Computed values

NaSbTe2 (R-3m); r²SCAN; net magnetic moment μ: 0.00 μB/atom
Er3Co2Ge4 (C2/m); r²SCAN (remark: 4f moments left out); net magnetic moment μ: 0.00 μB/atom
RuAsTe (P2_1/c); r²SCAN; net magnetic moment μ: 0.00 μB/atom
Li3MnSbO6 (C2); r²SCAN+U; net magnetic moment μ: 0.00 μB/atom
ScTeS (Cmcm); r²SCAN+rVV10; net magnetic moment μ: 0.00 μB/atom
MgMoF6 (R-3); r²SCAN+U (remark: the magnetic order is undecided); net magnetic moment μ: 0.25 μB/atom
Sc2IrO6 (P321); r²SCAN; net magnetic moment μ: 0.00 μB/atom
ZnAl2Se2S2 (Imma); r²SCAN; net magnetic moment μ: 0.00 μB/atom
W2Mn3Si (P63/mmc); r²SCAN; net magnetic moment μ: 0.00 μB/atom
Ti3Se (Cmcm); r²SCAN; net magnetic moment μ: 0.00 μB/atom
Mn3Se2S4 (Pbca); r²SCAN; net magnetic moment μ: 0.00 μB/atom
K2SbF5 (Cmcm); r²SCAN; net magnetic moment μ: 0.00 μB/atom
La3MnFeSe7 (P6_3); r²SCAN; net magnetic moment μ: 0.00 μB/atom
Sr2FeH6 (Fm-3m); r²SCAN; net magnetic moment μ: 0.00 μB/atom
LiNb2O5 (Cmcm); r²SCAN; net magnetic moment μ: 0.00 μB/atom
BaFe2O4 (Cmc2_1); r²SCAN; net magnetic moment μ: 0.00 μB/atom